DFT results

Cs2InBi [Pbcm] by DFT (r2SCAN) -> magnetic moment per atom 0.00 μB per atom
orthorhombic CoAsTe [Pmn2$_1$] by DFT-PBE -> magnetic moment per atom 0.00 μB per atom
monoclinic TaNiPt [P2$_1$/m] by DFT (r2SCAN) -> magnetic moment per atom 0.00 μB per atom
orthorhombic caesium hexafluoroantimonate [Cmcm] by DFT-PBE -> magnetic moment per atom 0.00 μB per atom
orthorhombic WReCo$_2$B$_2$ [Pmc2$_1$] by DFT (r2SCAN) -> magnetic moment per atom 0.00 μB per atom
tetragonal zirconium(IV) silicate [I4$_1$/amd] by PBE0 -> magnetic moment per atom 0.00 μB per atom
tetragonal Ba$_3$ScS$_4$Br [I4/mcm] by DFT-PBE -> magnetic moment per atom 0.00 μB per atom
tetragonal Na$_2$CuAlP$_2$ [P-4m2] by DFT (r2SCAN) -> magnetic moment per atom 0.00 μB per atom